Compound & Space group & Functional & Result \\
\hline
C$_{2}$H$_{18}$MnN$_{2}$O$_{12}$S$_{2}$ & P$\bar{1}$, #2 & r2SCAN+U+rVV10 & site moments (Mn) 4.30 μB \\
NaUPd$_{6}$ & P4/mmm, #123 & r2SCAN & site moments (U) 1.67 μB \\
WMnCo$_{2}$ & Fm$\bar{3}$m, #225 & r2SCAN & site moments (W) 0.04 μB; site moments (Mn) 3.52 μB; site moments (Co) 1.60 μB \\
YSc$_{2}$ & Cmcm, #63 & r2SCAN & site moments (Y) 0.32 μB \\
MnNiIr$_{2}$ & P4/mmm, #123 & r2SCAN & site moments (Mn) 3.32 μB; site moments (Ni) 0.08 μB; site moments (Ir) -0.10 μB \\
NiPS & P213 & r2SCAN & site moments (Ni) 0.45 μB; site moments (S) 0.06 μB \\
TiFe$_{2}$Pd$_{9}$ & P4/mmm, #123 & r2SCAN & site moments (Fe) 3.62 μB \\
Sc$_{6}$GaSb$_{2}$ & P$\bar{6}$2m, #189 & r2SCAN & site moments (Ga) -0.09 μB; site moments (Sb) -0.03 μB \\
BaSr$_{12}$ & I4/m, #87 & r2SCAN & site moments (Ba) 0.03 μB \\
SrCrAmNbO$_{6}$ & F$\bar{4}$3m, #216 & r2SCAN+U & site moments (Cr) -2.31 μB; site moments (Am) 6.36 μB; site moments (Nb) 0.07 μB \\
Nb$_{2}$Fe$_{5}$AlB$_{2}$ & P4/mbm, #127 & r2SCAN & site moments (Nb) -0.06 μB \\
WFeCo$_{2}$ & Fm$\bar{3}$m, #225 & r2SCAN & site moments (W) 0.04 μB; site moments (Fe) 3.11 μB; site moments (Co) 1.70 μB \\
CePaN$_{2}$Se & I4mm, #107 & r2SCAN & site moments (Ce) 0.76 μB; site moments (Pa) 0.09 μB \\
Ni$_{4}$PtIn & F$\bar{4}$3m, #216 & r2SCAN & site moments (Ni) 0.47 μB; site moments (Pt) 0.06 μB \\
Na$_{3}$Cr$_{3}$SnSe$_{8}$ & R$\bar{3}$m, #166 & r2SCAN & site moments (Cr) 2.95 μB; site moments (Sn) 0.05 μB \\
MnFe$_{2}$Ni$_{9}$ & P4/mmm, #123 & r2SCAN & site moments (Mn) 3.58 μB; site moments (Fe) 3.18 μB \\
Rb2HgNpCl6 & R3 & r2SCAN+U & site moments (Np) 2.88 μB \\
Cs$_{3}$Cu$_{2}$MnCl$_{8}$ & P2$_{1}$/m, #11 & r2SCAN+U+rVV10 & site moments (Mn) 4.40 μB \\
monoclinic UIn$_2$CaTe$_4$ & P2/m & r2SCAN+rVV10 & site moments (U) 2.37 μB \\
Tl$_{2}$PbNpCl$_{8}$ & P2/m, #10 & r2SCAN+rVV10 & site moments (Np) 2.85 μB \\
Ca$_{3}$ScNi$_{8}$ & R3m, #160 & r2SCAN & site moments (Sc) -0.06 μB \\
Ca$_{3}$Pa$_{2}$PuP$_{6}$ & C2/m, #12 & r2SCAN & site moments (Pa) 0.21 μB; site moments (Pu) 4.74 μB \\
V$_{2}$CrRh & P4/mmm, #123 & r2SCAN & site moments (V) 1.46 μB; site moments (Cr) -2.08 μB \\
Ba$_{4}$IrGa & C2/c, #15 & r2SCAN & site moments (Ir) 0.03 μB; site moments (Ga) 0.17 μB \\